DFT results

Ir(100) with one Ir atom 1.8 Å below the surface replaced by Mg
functional: rev-vdW-DF2
remark: the real surface reconstructs, unlike this one
vertical offset of Mg above the highest atoms of the clean substrate: -1.88 Å
Mg offset from the lattice site: 0.06 Å
nearest-neighbor Mg–Ir distance: 2.67 Å
Bader charge on Mg: 1.55 e
largest shift in a host atom's position: 0.04 Å

Mg in place of one Co atom in the top plane of the ferromagnetic Co(0001) surface, Mg relaxes off the site
functional: rev-vdW-DF2
vertical offset of Mg above the highest atoms of the clean substrate: 0.83 Å
Mg offset from the lattice site: 0.83 Å
nearest-neighbor Mg–Co distance: 2.65 Å
Bader charge on Mg: 1.34 e
change in the slab's magnetic moment: -2.5 μB
largest shift in a host atom's position: 0.04 Å

Si-terminated NiSi<sub>2</sub>(111) surface with one Si atom at 1.4 Å depth replaced by Mg
functional: rev-vdW-DF2
vertical offset of Mg above the highest atoms of the clean substrate: -1.44 Å
Mg offset from the lattice site: 0.00 Å
nearest-neighbor Mg–Ni distance: 2.44 Å
nearest-neighbor Mg–Si distance: 2.67 Å
Bader charge on Mg: 1.49 e
largest shift in a host atom's position: 0.14 Å

substitutional Mg at a top-layer Si site of the Si-terminated TaSi<sub>2</sub>(10-12) surface
functional: rev-vdW-DF2
vertical offset of Mg above the highest atoms of the clean substrate: 0.57 Å
Mg offset from the lattice site: 0.62 Å
nearest-neighbor Mg–Si distance: 2.84 Å
nearest-neighbor Mg–Ta distance: 2.91 Å
Bader charge on Mg: 1.07 e
largest shift in a host atom's position: 0.09 Å

single substitutional Mg impurity in the surface plane of Al(111)
functional: rev-vdW-DF2
vertical offset of Mg above the highest atoms of the clean substrate: 0.33 Å
Mg offset from the lattice site: 0.33 Å
nearest-neighbor Mg–Al distance: 2.89 Å
Bader charge on Mg: 1.33 e
largest shift in a host atom's position: 0.04 Å

NiAl(110) slab with one Mg atom substituted at the Ni site 0.2 Å below its Al/Ni-terminated surface, structural relaxation displaces magnesium from the site
functional: rev-vdW-DF2
vertical offset of Mg above the highest atoms of the clean substrate: 1.01 Å
Mg offset from the lattice site: 1.21 Å
nearest-neighbor Mg–Al distance: 2.79 Å
nearest-neighbor Mg–Ni distance: 3.02 Å
Bader charge on Mg: 1.23 e
largest shift in a host atom's position: 0.13 Å

one magnesium atom incorporated on the titanium sublattice of Al<sub>3</sub>Ti at 1.3 Å below the aluminum-terminated (110) face
functional: rev-vdW-DF2
vertical offset of Mg above the highest atoms of the clean substrate: -0.84 Å
Mg offset from the lattice site: 0.41 Å
nearest-neighbor Mg–Al distance: 2.76 Å
Bader charge on Mg: 1.42 e
largest shift in a host atom's position: 0.24 Å

Si-terminated C54 TiSi<sub>2</sub>(111) slab with Mg substituted at one Si site 0.6 Å below the surface, magnesium atom shifts off its nominal site on relaxing, crystal axes a < b < c
functional: rev-vdW-DF2
remark: the clean surface is partly reconstructed
vertical offset of Mg above the highest atoms of the clean substrate: 0.21 Å
Mg offset from the lattice site: 0.84 Å
nearest-neighbor Mg–Si distance: 2.63 Å
nearest-neighbor Mg–Ti distance: 2.74 Å
Bader charge on Mg: 1.08 e
largest shift in a host atom's position: 0.28 Å